[r²SCAN] C₂LaZr (space group #166): calculated band-gap energy = 0.0 eV
[r²SCAN] CuLi₂NiO₄ (space group #10): theoretical density = 4.858 g/cm3, mean NN distance = 1.968 Å, lattice constant a = 4.861 Å, length of lattice vector b = 2.870 Å, unit-cell edge length c = 4.905 Å, β (conventional cell) = 91.43 degrees
[r2SCAN+D3(BJ)-ATM+SOC] CH₄N₂Se (space group #26), on the lattice of CH4N2S (remark: doubtful: a control may not isolate what it is meant to, or may not be quite as described): me* = 1.37 m₀
[r2SCAN+D3(BJ)] COTe (space group R3m), at 1 GPa: lowest zone-center optical phonon frequency (negative if imaginary) = 96.05 cm^-1
[PBEsol] CSi₄Sn (space group #44), -3.6% biaxial strain in the (001) plane: N(E) within ~0.2 eV of EF = 0.251 states/eV per atom, mean biaxial stress (tension positive) = -6.066 GPa
[v2-sregTM] Co₄Hf₅Mo (space group #123), +1.5% shear strain between [100] and [001]: N(E) within ~0.2 eV of EF = 0.657 states/eV per atom, spin polarization near the Fermi level = 35.69 %, maximum atom-resolved spin moment = 1.215 Bohr magnetons
[PBEsol] Cd₅Mg₂S₇ (space group #160): average volume per atom = 24 Å³ per atom
[TM] Al₃PtTi₂ (space group #65): N(E) within ~0.2 eV of EF = 0.672 states/eV per atom